According to r2SCAN, Ti₆CO₂ (P3̄1m) has a maximum phonon wavenumber of 639 cm-1, a phonon band centre of 317 cm-1, a Θ_D from the first moment of the phonon DOS of 608 K, a width of the largest phonon bandgap of 95 cm-1, an E_ZPE of 58.9 meV per atom and an isochoric specific heat capacity (298 K) of 0.549 J/(g K).
At the r2SCAN level, β-cadmium diphosphide shows a maximum phonon wavenumber of 468 cm-1, an ω_LO,max at Γ of 468 cm-1, a phonon band centre of 234 cm-1, a Θ_D from the first moment of the phonon DOS of 449 K, a width of the largest phonon bandgap of 76 cm-1 and an E_ZPE of 43.5 meV per atom.
At the r²SCAN+rVV10 level, Sr2P2Se6 (P21/c) shows a maximum phonon wavenumber of 485 cm-1, a phonon band centre of 178 cm-1, a Θ_D from the first moment of the phonon DOS of 342 K, a width of the largest phonon bandgap of 141 cm-1, an E_ZPE of 33.1 meV per atom and an isochoric specific heat capacity (298 K) of 0.322 J/(g K).
According to r2SCAN, SrPdRuO6 (P312) (remark: has imaginary modes; may be too low, without LO-TO splitting) has a maximum phonon wavenumber of 682 cm-1.
According to r²SCAN+U, NiGa₂CrO₆ (C2/c) (remark: may be too low, without LO-TO splitting) has a maximum phonon wavenumber of 752 cm-1.
According to r²SCAN+U, UVO₅ (Pbcm) has a maximum phonon wavenumber of 1076 cm-1, an ω_LO,max at Γ of 1046 cm-1, a phonon band centre of 356 cm-1, a Θ_D from the first moment of the phonon DOS of 683 K, a width of the largest phonon bandgap of 186 cm-1 and an E_ZPE of 66.2 meV per atom.
According to r²SCAN+rVV10, Y₃In₃TiS₈ (R3̄m) (remark: may be too low, without LO-TO splitting) has a maximum phonon wavenumber of 331 cm-1.
At the r2SCAN level, rock-salt silver bromide (Fm3̄m) shows a maximum phonon wavenumber of 130 cm-1, an ω_LO,max at Γ of 127 cm-1, a phonon band centre of 75 cm-1, a Θ_D from the first moment of the phonon DOS of 144 K, a width of the largest phonon bandgap of 0 cm-1 and an E_ZPE of 14.0 meV per atom. When AgBr (Fm-3m) is measured, the zone-centre LO phonon is 138 cm⁻¹ (NaCl type) and the Debye temperature is 140 K (calorimetric, Debye fit near T = 0.3 theta).
At the r2SCAN level, Na₆Mg₂(CO₃)₄(SO₄) (Fd3̄) shows a maximum phonon wavenumber of 1564 cm-1, a phonon band centre of 506 cm-1, a Θ_D from the first moment of the phonon DOS of 970 K, a width of the largest phonon bandgap of 295 cm-1, an E_ZPE of 94.1 meV per atom and an isochoric specific heat capacity (298 K) of 0.918 J/(g K).
At the r2SCAN level, Zn₂GaTaN₄ (Pmn2₁) shows a maximum phonon wavenumber of 832 cm-1, an ω_LO,max at Γ of 825 cm-1, a phonon band centre of 376 cm-1, a Θ_D from the first moment of the phonon DOS of 720 K, a width of the largest phonon bandgap of 143 cm-1 and an E_ZPE of 69.8 meV per atom.
According to r²SCAN+U, MnZr(BO₃)₂ (R3̄) has a maximum phonon wavenumber of 1373 cm-1, an ω_LO,max at Γ of 1373 cm-1, a phonon band centre of 516 cm-1, a Θ_D from the first moment of the phonon DOS of 990 K, a width of the largest phonon bandgap of 254 cm-1 and an E_ZPE of 96.0 meV per atom.
At the r2SCAN level, Nb₄AlC₃ MAX phase shows a maximum phonon wavenumber of 666 cm-1, a phonon band centre of 358 cm-1, a Θ_D from the first moment of the phonon DOS of 687 K, a width of the largest phonon bandgap of 167 cm-1, an E_ZPE of 66.6 meV per atom and an isochoric specific heat capacity (298 K) of 0.351 J/(g K).
At the r2SCAN level, Mn(H₂PO₂)₂ (R3̄) shows a maximum phonon wavenumber of 2441 cm-1, a phonon band centre of 769 cm-1, a Θ_D from the first moment of the phonon DOS of 1476 K, a width of the largest phonon bandgap of 1151 cm-1, an E_ZPE of 143.1 meV per atom and an isochoric specific heat capacity (298 K) of 0.793 J/(g K).
At the r²SCAN+U level, V3Si2O8 (Pc) shows a maximum phonon wavenumber of 1038 cm-1, an ω_LO,max at Γ of 1023 cm-1, a phonon band centre of 468 cm-1, a Θ_D from the first moment of the phonon DOS of 897 K, a width of the largest phonon bandgap of 111 cm-1 and an E_ZPE of 87.0 meV per atom.
At the r2SCAN level, La₃Ir₃O₁₁ (Pn3̄) (remark: may be too low, without LO-TO splitting) shows a maximum phonon wavenumber of 642 cm-1.
According to r²SCAN+rVV10, Gd(NO₃)(OH)₂ (P2₁) has a maximum phonon wavenumber of 3738 cm-1, an ω_LO,max at Γ of 3738 cm-1, a phonon band centre of 743 cm-1, a Θ_D from the first moment of the phonon DOS of 1425 K, a width of the largest phonon bandgap of 2119 cm-1 and an E_ZPE of 138.2 meV per atom.